First-principles data

Compound & Space group & System & Functional & Remark & Result \\
\hline
delafossite ScCuO2 & R-3m & Cr substituting for Sc, 1 in 7 & r²SCAN & - & net spin moment of the cell 3 μB; largest spin moment on one atom 2.604 μB \\
Ba2Si3O8 & P21/c & (100) surface, 12.4 Å film & HSEsol & - & computed smallest direct gap 5.385 eV \\
ScTi2Sb & No. 63 & - & r²SCAN & - & volume 20.2 Å³/atom \\
NaLiRu2O4 & No. 43 & - & OFR2 & doubtful: it includes the strain energy of another functional's geometry & energy of mixing from LiRuO2 and NaRuO2 in the Pnnm structure 3.807 meV/atom \\
Co2Ni8Zn & No. 12 & (100) surface plane, 6.1-Å-thick slab & HSE06 & - & computed band gap 0.00 eV \\
SnSi6C4Ge3 & No. 8 & neutral vacant carbon site (site 1 of 4), 42-site supercell & PBEsol & doubtful: a label or description may not fit the structure that was computed & density of states within about 0.4 eV of the Fermi level 0.199 states/eV per atom \\
YbOBr & No. 129 & substitutional iodine on the bromine site, sublattice concentration 1/8 & r²SCAN+D3(BJ) & doubtful & lattice constant c 8.581 Å \\
Hf5VRu4 & P4/mmm & (101) surface, 12.6 Å film & N12 & not the ground state; doubtful & density of states within about 0.2 eV of the Fermi level 0.672 states/eV per atom \\
MgCd2Zn2S5 & No. 8 & (010) surface plane, 5.9-Å-thick slab & r²SCAN & - & electron affinity 3.51 eV \\
La2CoCuO6 & No. 148 & (11-20) surface plane, 8.2-Å-thick slab & r²SCAN+rVV10 & doubtful & magnetic moment 0.27 μB/atom \\
B4PAs2Sb & No. 160 & neutral vacant arsenic site (site 1 of 2), 32-site supercell & r²SCAN & doubtful: the cell, or its vacuum, may be too small for this result & largest spin moment on one atom 0.411 μB \\
ordered Cd0.4Zn0.6Te & No. 160 & substitutional selenium on the tellurium site (site 4 of 5), sublattice concentration 1/20 & HSE06 & doubtful: it includes the strain energy of another functional's geometry & substitution energy -0.23 eV \\
BaMnWO6 & No. 149 & - & PBEsol+DMFT & - & largest lasting moment of a d shell in the paramagnet 2.947 μB; largest instantaneous moment of a d shell 3.150 μB \\
Mg2ZrO4 & No. 12 & neutral vacant magnesium site, 42-site supercell & TASK & - & net spin moment of the cell 2 μB; largest spin moment on one atom 0.571 μB \\
Zn2Sn2P3Sb & No. 5 & - & r²SCAN & - & computed widest gap near the Fermi level 0.658 eV; computed gap between filled and empty levels 0.658 eV \\
AgBiOSe & No. 129 & (101) surface plane, 7.3-Å-thick slab & HSEsol+SOC & - & computed smallest direct gap 0.829 eV \\
La5Cu4Zn & No. 123 & (110) surface plane, 5.1-Å-thick slab & PBEsol & - & surface energy 0.87 J/m2 \\
Y5Sc3As8 & No. 166 & neutral vacant arsenic site (next to 3 Sc and 3 Y), 32-site supercell & HSE06 & - & computed gap between filled and empty levels 0.000 eV \\
Ir7Cu & No. 225 & - & vdW-DF-cx & - & density of states within about 0.4 eV of the Fermi level 1.209 states/eV per atom \\
thortveitite-type Ca2As2O7 & No. 12 & (110) surface plane, 5.5-Å-thick slab & HSE06 & doubtful: the cells may differ in a second way, such as a distortion that only some of them made, so their differences needn't come from the stated change & computed smallest direct gap 5.530 eV \\
La4RhPd & No. 124 & (101) surface plane, 7.1-Å-thick slab & r²SCAN & - & density of states within about 0.2 eV of the Fermi level 1.140 states/eV per atom \\
Co4Pt4Ni & No. 139 & (110) surface plane, 11.2-Å-thick slab & r²SCAN & - & work function 4.92 eV \\
Hf3Ta2NbC6 & No. 2 & neutral oxygen at an interstitial site, 24-site supercell & PBEsol+DMFT & - & largest lasting moment of a d shell in the paramagnet 0.081 μB; largest instantaneous moment of a d shell 1.654 μB \\
Ga6PAs5 & No. 6 & substitutional zinc on the gallium site (site 3 of 6), sublattice concentration 1/12 & LDA & - & computed widest gap near the Fermi level 0.556 eV; computed gap between filled and empty levels 0.000 eV \\
Heusler Co2MnGa & Fm-3m & Ru substituting for Ga, 1 in 8 & PET-OMat-S (machine-learned potential) & - & substitution energy 1.85 eV \\
Cu5In & No. 189 & (10-10) surface plane, 7.9-Å-thick slab & r²SCAN+D3(BJ)-ATM & - & work function 4.52 eV \\
ZrPdAg & I4mm & (110) surface, 7.4 Å film & r²SCAN+SOC & - & work function 4.23 eV \\
LaIr2PdAl4 & R-3m & Cd substituting for Al (13-fold site), 1 in 16 & PBEsol & - & density of states within about 0.4 eV of the Fermi level 0.410 states/eV per atom \\
ZrTi2Re8Al & P3m1 & - & LAK & doubtful: it includes the strain energy of another functional's geometry & formation energy -0.31 eV/atom \\
Ba2CuO3 & C2/m & - & r²SCAN & - & lattice constant a 5.601 Å; lattice constant b 13.07 Å; lattice constant c 3.797 Å; density 6.277 g/cm³; mean distance to the nearest neighbour 2.200 Å; mean distance from Ba to its 7 nearest neighbours 2.755 Å \\
SrTa2O6 & - & (010) film, about 8 Å thick (on the ordered crystal's own axes) & PBEsol & - & lattice constant a 7.534 Å; lattice constant b 9.974 Å; mean distance to the nearest neighbour 1.923 Å; height between the outermost atoms 6.236 Å \\
CaPtPdGa5 & No. 44 & - & SevenNet-l3i5 (machine-learned potential) & without LO-TO splitting & highest zone-center phonon 252 cm-1 \\